Simulation summary

pristine W(110), N atom (bonded to 2 C and Ti, and to W of the surface; one of 3 alike) of intact adsorbed Ti(NMe2)4, θ = 0.88 nm⁻² by r2SCAN ΔSCF on r2SCAN+rVV10 geometries (remark: its lab check passed, but had no case like this; at best metastable, as a reacted form is lower) => N 1s core-level binding energy (CLBE, Fermi-level reference, aligned to one measured peak) 398.64 eV
regular Si atom (as a self-trapping site) near the interface of SiO2 on Si3N4, z = 5.4 Å into a-Si3N4 (z = 0 at interface 1), bonding neighbors: 4 N by HISS (remark: one site in one model; shallow levels aren't counted; the carrier is trapped on other atoms nearby) => equilibrium charge state for E_F = E_VBM of a-Si3N4 0.00 e, stable defect charge for the Fermi level at the bottom of the conduction band of amorphous Si3N4 -2 e
O_i near the a-ZrO2/a-Al2O3 interface, 0.9 Å past interface 1 into the amorphous Al2O3, for q = +2 bound to 2 Al + 1 Zr, for q = -2 bound to 3 Al, E_F at the a-ZrO2 valence-band edge, reference O2 molecules by HISS (remark: one site in one model; its depth differs with its charge; not checked against measurements) => defect formation energy in charge state -1 3.93 eV
amorphous SiO2 with 2.1 OSiMe3 and 2.1 OH per nm², band of the antisymmetric Si-C stretch of CH3 bonded to Si (mixed with the rock of CH3 bonded to Si; 5 modes per cell), 1.5 nm² cell by r2SCAN+rVV10 (remark: one small patch, and a learned potential made the glass) => average length of the bonds undergoing the stretching vibration 1.860 Å, Cartesian IFC between the bonded atoms in the bond direction 15.2 eV/Å²
amorphous indium zinc oxide with an atomic In:Zn ratio of 2:1, In atom (bonded to 5 O; to 6 O without the defect; 2.57 Å from the defect) at interstitial H (charge +1; as a hydroxyl; nearest metals Zn at 2.5 Å, In at 2.6 Å, In at 2.7 Å, In at 3.1 Å and Zn at 3.1 Å) by LAK on r2SCAN geometries (remark: such values missed their lab check, which had only other elements; a learned potential made the glass; includes a lasting rearrangement of the glass) => nuclear quadrupole interaction constant C_Q(¹¹⁵In) -186 MHz
amorphous InGaZnO_x (In/Ga/Zn molar ratio 2/3/1), In atom (bonded to 5 O; 3.78 Å from the defect) at an O vacancy holding two H (charge +2; as one H on metal and a hydroxyl; the missing O was bonded to 1 In and 2 Ga; nearest metals Ga at 1.9 Å, In at 1.9 Å, Ga at 3.1 Å, Ga at 3.2 Å and Ga at 3.6 Å) by LAK on r2SCAN geometries (remark: such values missed their lab check, which had only other elements; a learned potential made the glass; includes a lasting rearrangement of the glass) => nuclear quadrupole interaction constant C_Q(¹¹⁵In) 203 MHz
solid Ti(C15H27N2)(C7H7) (C15H27N2 has SMILES CC(C)(C)c1nc(C(C)(C)C)c(C(C)(C)C)[n-]1, C7H7 has SMILES C1=CC=C[CH-]C=C1), molecular crystal, space group P21/c, 4 formula units per primitive cell, hypothetical packing copied from the Zr analogue by rev-vdW-DF2 (remark: this method missed its lab check on differences between like compounds; this functional's sublimation energies depend on the pseudopotentials) => sublimation energy excluding zero-point and thermal contributions 127.8 kJ mol⁻¹, ΔH_sub(298 K) estimated as ΔE_static − 2RT 122.9 kJ mol⁻¹, E(unrelaxed isolated molecule) − E(crystal per molecule) 131.9 kJ mol⁻¹, negative of the monomer deformation energy in the crystal (−E_def) -4.1 kJ mol⁻¹
atomic Cl on Co–Si-terminated CoSi(100) in the presence of 3.4 adsorbed N(CH3)2 per nm², surface cell area 1.17 nm² by optB88-vdW//rev-vdW-DF2 (remark: the same calculation in rev-vdW-DF2 missed its lab check on clean surfaces) => E_ads (negative if bound) -3.62 eV, adsorption energy difference from the bare surface (positive if weaker) -0.21 eV
amorphous InGaZnO_x (In/Ga/Zn molar ratio 3/1/2), O atom (bonded to 3 In and 1 Ga; 3.24 Å from the defect) at interstitial H (charge +1; as a hydroxyl; nearest metals Ga at 2.3 Å, In at 2.7 Å, In at 2.7 Å, In at 2.9 Å and In at 2.9 Å) by LAK on r2SCAN geometries (remark: such values missed their lab check; a learned potential made the glass; includes a lasting rearrangement of the glass) => ¹⁷O quadrupole coupling constant (C_Q) 2.42 MHz
cubic zinc-blende AlN with 8.33% of the cations substituted by Be and 8.33% by Sn, zero pressure, one Al40Be4Sn4N48 SQS by r2SCAN+rVV10 => mean net Bader charge of Al 2.49 e, mean net Bader charge of Sn 1.99 e, mean net Bader charge of Be 1.73 e, mean net Bader charge of N -2.39 e
amorphous InGaZnO_x (In/Ga/Zn molar ratio 2/1/3), Ga atom (bonded to 5 O; 2.84 Å from the defect) at an O vacancy holding one H (charge -1; as H on metal; the missing O was bonded to 1 In and 2 Zn; nearest metals Zn at 1.2 Å, In at 1.8 Å, Zn at 2.0 Å, Zn at 3.2 Å and Zn at 3.3 Å) by DFT (r2SCAN) (remark: not checked against measurements; a learned potential made the glass; it may ionize in a larger cell; metals trap two of the electrons, and in HSE06 such forms are almost never as stable as charge +1; without the cell's charged background, about 0.2 eV higher per unit of positive charge; with the core hole its sign may differ) => ΔE_B(Ga 1s, initial state) with respect to the pristine-film Ga average 0.20 eV, initial-state chemical shift of the Ga 1s XPS binding energy from the same atom's defect-free value 0.02 eV
Si2H6* decomposition to SiH3SiH2* and H* on the (211) face of rhodium carrying 1.7 acetylacetonate groups per square nanometer, 1.78 nm² cell, acac: acetylacetonate by rev-vdW-DF2 (remark: this method missed its lab check on clean surfaces' barriers; only an estimate, as no saddle converged) => activation energy of the reverse reaction from the separately adsorbed products 3.81 eV, TS energy vs. gas-phase reactant 1.49 eV
Ge [Fd-3m], ordered alloy with Si substituting for 1 of 16 Ge atoms, neutral Ge15Si supercell, space group R3m, uniaxial tension along [111], all other stress components relaxed by DFT (r2SCAN) (remark: on a k-mesh that may miss the band edges) => calculated E_g at a tensile strain of 12.5% (highest filled to lowest empty state, 0 if the impurity supplies carriers) 0.00 eV, calculated E_g at a tensile strain of 15% (highest filled to lowest empty state, 0 if the impurity supplies carriers) 0.00 eV, calculated E_g at a tensile strain of 17.5% (highest filled to lowest empty state, 0 if the impurity supplies carriers) 0.00 eV, calculated E_g at a tensile strain of 20% (highest filled to lowest empty state, 0 if the impurity supplies carriers) 0.00 eV
Y2O3 (bixbyite), (111) surface, no adsorbates, ligand transfer O* + Hacnac → O-H* + acnac* (acnac = 4-iminopent-2-en-2-olate), which hands acnac to a top Y atom (originally bonded to 5 O), 1.94 nm² surface cell by r2SCAN+rVV10 (remark: the ligand ends on another atom) => zero-point vibrational energy correction to the reaction energy, separated reactants to product -0.02 eV
monoclinic HfO2 [P2_1/c], pair made of an interstitial Cu atom and an Y-for-Hf substitution, ground-state configuration in each charge state by DFT (r2SCAN) (remark: the supercell may bias an open shell's anisotropy; not checked against measurements) => formation energy shift per percent of tensile biaxial (001) strain, q = +1, at E_F = E_V -246 meV/%, ∂E_form/∂ε for [100] uniaxial loading with free lateral relaxation, tensile strain positive, charge +1, Fermi energy at the VBM -113 meV/%
amorphous indium zinc oxide with an atomic In:Zn ratio of 1:3, O atom (bonded to 2 In and 2 Zn; 3.53 Å from the defect) at interstitial H (charge +1; as a hydroxyl; nearest metals Zn at 2.3 Å, Zn at 2.4 Å, Zn at 2.5 Å, Zn at 2.8 Å and In at 3.3 Å) by HSE06 on r2SCAN geometries (remark: such values missed their lab check; a learned potential made the glass; includes a lasting rearrangement of the glass) => ¹⁷O quadrupole coupling constant (C_Q) 3.00 MHz
orthorhombic Hf0.5Zr0.5O2 sandwiched between W(001) electrodes with 6.0 additional O atoms/nm², added C atom (bonded to 4 W at 1.92 to 2.17 Å; in the electrode's outer plane that the polarization points towards) at C on O's site (in the electrode's outer plane that the polarization points towards) in a stack by PBEsol ΔSCF on r2SCAN geometries (remark: atoms' shifts narrowly missed their lab check; one small model of the interface; the stack has a lower, rebuilt form; atoms move off their sites; the oxide's binding energies are probably too high) => C 1s XPS peak position in binding energy (E_F = 0, calibrated to one measured peak) 283.08 eV
Ir(111) surface with a 1/4 ML (2×2) oxygen overlayer in fcc hollow sites, Cl atom (bonded to Mo; Cl-Mo 2.26 Å; one of 2 alike) of intact adsorbed MoCl5, θ = 0.98 nm⁻² by PBEsol ΔSCF on r2SCAN+rVV10 geometries (remark: its lab check passed, but had no case like this; may be in another magnetic state; at best metastable, as a reacted form is lower; a bond of the surface opens) => Cl 2p3/2 core-level binding energy (CLBE, Fermi-level reference, aligned to one measured peak) 197.57 eV
amorphous InGaZnO_x (In/Ga/Zn molar ratio 5/1/6), O atom (bonded to 1 Ga and 3 Zn; to 1 Ga and 2 Zn without the defect; 2.56 Å from the defect) at an O vacancy holding one H (charge -1; as H on metal; the missing O was bonded to 1 In, 1 Ga and 2 Zn; nearest metals Ga at 1.5 Å, Zn at 1.9 Å, In at 2.0 Å, Zn at 2.7 Å and Zn at 2.8 Å) by LAK on r2SCAN geometries (remark: such values missed their lab check; a learned potential made the glass; it may ionize in a larger cell; metals trap two of the electrons, and in HSE06 such forms are almost never as stable as charge +1) => ¹⁷O quadrupole coupling constant (C_Q) -1.57 MHz
dissociation of adsorbed CH3CHCH2 into CH3CHCH* and H* on Al-terminated ZrAl3(110) (D0₂₃ structure) by RPBE//rev-vdW-DF2 (remark: not checked against measurements) => reaction energy with each species adsorbed separately 0.12 eV
an O vacancy near the interface of GeO2 on Ge(111), 3.0 Å into the amorphous GeO2 from interface 1, at a site bonded to 2 Ge by hybrid DFT (HSE06) (remark: one site in one model; one charge is only metastable; not converged with the cell's size; this method missed its lab check; includes rebonding) => ΔQ (+2/0) 27.6 amu^½ Å
breaking of the silicon–silicon bond in SiF3-Si(SiH3)(GeH3)2 (a molecular model of SiGe) by the HF2⁻ ion in water, microsolvated by 3 extra waters, 1 mol/L etchant, associative route by r2SCAN-D4/SMD//B3LYP-D4 (remark: this method missed its lab check) => relative Gibbs energy of transition state 4 with respect to the separated reactants, Si-O bond forming and H transfer, at 25 °C 9.0 kJ mol⁻¹, Gibbs energy of the fourth intermediate relative to the separated reactants, with the bond broken and a new group on the center, 25 °C -1.1 kJ mol⁻¹, Gibbs free energy of the fifth transition state (2 H transfers) relative to the separated reactants at 25 °C 4.8 kJ mol⁻¹, ΔG of the product complex vs. separated reactants (25 °C) -134.9 kJ mol⁻¹
formation of InCl(NH2)2(NH3) and In(NH2)3(NH3) from HCl and In(NH2)2(NH3)(NHIn(NH2)2(NH3)) in an aqueous medium, undissociated solutes at 1 mol L⁻¹ in pure water, no explicit solvent molecules by ωB97M-V/C-PCM//B3LYP-D4 (remark: checked against only a few measurements) => Gibbs free energy of reaction at 25 °C -122.5 kJ mol⁻¹
amorphous In-Ga-Zn oxide (In:Ga:Zn = 3:1:1), O atom (bonded to 3 In at 2.02 to 2.08 Å), defect-free, quenched sample 5 by LAK on r2SCAN geometries (remark: such values missed their lab check; a learned potential made the glass) => ¹⁷O quadrupole coupling constant (C_Q) 4.38 MHz
the gas-phase ligand exchange TaH(CH3)2Cl2 + AlH3 → TaH2(CH3)Cl2 + AlH2(CH3) by PBE0-D3(BJ)//ωB97X-D3(BJ) (remark: not checked against measurements) => singlet TS enthalpy at 298 K with respect to the isolated reactants (step 2 of 2) -43.7 kJ mol⁻¹
protolytic cleavage of a ligand from HfI4 by (CH3)2NNH2 yielding Hf(CH3N(CH3)NH)I3 and HI in the gas phase by ωB97M-V//ωB97X-D3(BJ) (remark: this method missed its lab check on activation energies) => singlet TS enthalpy at 298 K with respect to the isolated reactants (step 1 of 2) -0.9 kJ mol⁻¹
Ni3Al [Pm-3m], interstitial I, another low site, I takes a site of Al and pushes that atom out, I next to 11 Ni, one Al atom moved from its own site to a site of Ni, host Ni displaced off the lattice sites, 0.32 Å from the nearest ideal Al site by DFT (r2SCAN) (remark: run without spin, though r2SCAN would give the crystal moments) => d_min(I-Ni) 2.28 Å, distance from I to the nearest Ni vacancy 2.8 Å
rock salt AlN with Ga on 12.5% of the cation sites and Lu on 12.5% of the cation sites, stress-free, one quasi-random Al36Ga6Lu6N48 cell by DFT (r2SCAN) (remark: the same calculation in r2SCAN+rVV10 missed its lab check) => ΔE vs. wurtzite (B4) 408.6 meV per formula unit
pristine Ti(0001), ordered monolayer of the amine C6H7N (R-NH2 → RNH2*, R = phenyl), Γ = 4.49 molecules nm⁻², 2/cell by rev-vdW-DF2 (remark: not checked against measurements; r2SCAN+rVV10's magnetism here may be an artefact) => substrate workfunction (WF) before SAM deposition 4.59 eV
rutile GeO2 [P4_2/mnm], pair made of a F-for-O substitution and an As-for-Ge substitution, charge +1, spin 1/2, about Cs symmetry, nucleus: Ge with 6 O at 1.84 to 1.93 Å, 2.84 Å from the atom with the most spin by DD-PBE0 on HSE06 geometries (remark: this charge is never the stable one; the isotropic part lacks core polarization) => isotropic ⁷³Ge hyperfine constant -14.6 MHz, ⁷³Ge anisotropic hf coupling A_aniso (A∥ = A_iso + 2A_aniso) -0.14 MHz
an O vacancy with added H near the interface of orthorhombic HfO2(100) on amorphous SiO2, 0.7 Å into the orthorhombic HfO2 from interface 1 by TASK (remark: one site in one model; the passivant doesn't stay bonded at the defect; the defect moves or rebonds away from this site; its depth differs with its charge; the same calculation in HSE06 missed its lab check) => position of the +3/+1 level above the valence-band top of orthorhombic HfO2 3.35 eV
H-covered 4H-SiC(000-1) with one adatom bound to each topmost C, etch step F2(g) → F (on a further H) + F (on the site's neighbour Si), with the surface's C-Si and C-H parted, which frees HF (the first reaction of F2 near the C-Si back bond of (*Si)3CH), 0.98 nm² surface cell by r2SCAN+rVV10 (remark: on the hexagonally stacked one of this polytype's two terraces; the path was followed in a higher electronic state) => μ_⊥(products adsorbed) − μ_⊥(initial surface) per cell, positive toward the vacuum -0.72 e Å